Simulation summary

Q: What does PBEsol give for the band of the O-H stretch of weakly hydrogen-bonded OH bonded to Si (the lower in wavenumber of 2 such; 4 modes per cell) at the reacting site before the step O-H* + HfCp2Cl2 → O-Hf(C5H5)2Cl* + HCl on alpha-cristobalite SiO2 (101) surface carrying 4.9 × 10¹⁴ single silanols/cm² (computational cell 1.6 nm² in area) (remark: not checked against measurements)?
A: The IR intensity per cell from the dynamic dipole normal to the surface is 57 km/mol.

Task: estimate the PBEsol result for the band of the antisymmetric Si-C stretch of CH3 bonded to Si (mixed with the rock of CH3 bonded to Si; 2 modes per cell) at the reacting site after the step O-H* + SiMe3(NMe2) → O-SiMe3* + HNMe2 on hydroxyl-terminated bixbyite Y2O3(111) with 3.1 bridging OH groups per square nanometer (computational cell 1.9 nm² in area) (remark: not checked against measurements; the product may have lower forms).
Answer: IR intensity per cell from the dynamic dipole normal to the surface 0.2 km/mol

Q: What does PBEsol give for the band of the umbrella of CH3 bonded to N (mixed with the antisymmetric deformation of CH3 bonded to N; 2 modes per cell) at the reacting site after the step SiMe3(NMe2) → SiMe3* + NMe2* on W(110), with half a layer of O in threefold hollows (2×1) (1.1 nm² cell) (remark: not checked against measurements; the product may have lower forms)?
A: The IR intensity per cell from the dynamic dipole normal to the surface is 0.2 km/mol.

Task: estimate the PBEsol result for the band of the C-H stretch of CH bonded to two C and Ru (4 modes per cell) at the reacting site after the step O-H* + Ru(EtCp)2 → O-Ru(EtCp)* + EtCpH on hydroxylated α-Al2O3(0001) surface with 15.3 bridging OH groups per nm² (computational cell 1.4 nm² in area) (remark: not checked against measurements; the product may have lower forms).
Answer: IR intensity per cell from the dynamic dipole normal to the surface 3.2 km/mol

Task: estimate the PBEsol result for the band of the antisymmetric N-H stretch of NH2 bonded to Si (one mode per cell) at the reacting site after the step Ru(chd)(CO)3 → Ru(chd)(CO)2* + CO (chd = 1,3-cyclohexadiene) on β-Si3N4(0001) with 6.0 NH2/nm² and 6.0 NH/nm² (computational cell 1.5 nm² in area) (remark: not checked against measurements; the product may have lower forms).
Answer: IR intensity per cell from the dynamic dipole normal to the surface 0.7 km/mol

Q: What does r2SCAN+rVV10 give for the band of the bend of OH bonded to Ga (the lower in wavenumber of 2 such; one mode per cell) at the reacting site before the step O-HfCl3* + H2O → O-HfCl2(OH)* + HCl (earlier: HfCl4 binds at O-H and loses Cl as HCl) on amorphous InGaZnO4 surface model (OH coverage = 6.9 nm⁻²) (computational cell 1.2 nm² in area) (remark: not checked against measurements; one small patch, and a learned potential made the glass; other bonds also changed, which the equation doesn't show)?
A: The IR intensity per cell from the dynamic dipole normal to the surface is 15 km/mol.

Task: estimate the rev-vdW-DF2 result for the band of the antisymmetric C-H stretch of CH3 bonded to Si (6 modes per cell) at the reacting site after the step S-H* + SiMe3(NMe2) → S-SiMe3* + HNMe2 on dimerized Ge(100)-(2×1) slab with one Ge–SH and one Ge–H bond per dimer (all Ge–SH on the same side of the row) (computational cell 1.3 nm² in area) (remark: not checked against measurements; the product may have lower forms).
Answer: IR intensity per cell from the dynamic dipole normal to the surface 13 km/mol

Task: estimate the rev-vdW-DF2 result for the band of the bend of SiH bonded to Ge and two Si (2 modes per cell) at the reacting site after the step SiH2Cl2(g) → SiH2Cl* + Cl* (at two bonded surface atoms (bare Si and bare Ge)) on otherwise H-terminated Si(110) (computational cell 1.3 nm² in area) (remark: not checked against measurements; the product may have lower forms).
Answer: IR intensity per cell from the dynamic dipole normal to the surface 1.9 km/mol

Q: What does rev-vdW-DF2 give for the band of the in-plane vibration of H bonded to three Ru (the higher in wavenumber of 2 such; one mode per cell) at the reacting site after the step Pt(MeCp)Me3 → C9H15Pt* + H* (Pt(MeCp)Me3 dissociates at a C-H bond of the ring's methyl) on Ru(0001), with a quarter layer of O in hcp hollows (2×2) (computational cell 1.0 nm² in area) (remark: not checked against measurements; the product may have lower forms)?
A: The IR intensity per cell from the dynamic dipole normal to the surface is 0.0 km/mol.

Q: What does r2SCAN+rVV10 give for the band of the umbrella of CH3 bonded to C (one mode per cell) at the reacting site after the step O-H* + Si(nPr)Cl3 → O-Si(nPr)Cl2* + HCl on hydroxylated monoclinic HfO2(-111), with 2.3 terminal OH and 2.3 bridging OH per nm² (1.3 nm² cell) (remark: not checked against measurements; the product may have lower forms)?
A: The IR intensity per cell from the dynamic dipole normal to the surface is 0.9 km/mol.

Q: What does r2SCAN+rVV10 give for the band of the scissor of CH2 bonded to C and S (one mode per cell) at the reacting site after the step EtSH → SEt* + H* (EtSH dissociates at a bond to H) on Co(0001) with no preadsorbed species (computational cell 0.8 nm² in area) (remark: not checked against measurements; the product may have lower forms)?
A: The IR intensity per cell from the dynamic dipole normal to the surface is 0.4 km/mol.

Q: What does r2SCAN+rVV10 give for the band of the skeletal bend at N bonded to two C and two Mo (mixed with the antisymmetric Mo-N stretch of N bonded to two C and two Mo; the lower in wavenumber of 2 such; one mode per cell) at the reacting site after the step SiMe3(NMe2) → SiMe3* + NMe2* on Mo(110) with 0.5 ML O in threefold hollows, (2×1) (computational cell 1.1 nm² in area) (remark: not checked against measurements; the product may have lower forms)?
A: The IR intensity per cell from the dynamic dipole normal to the surface is 0.0 km/mol.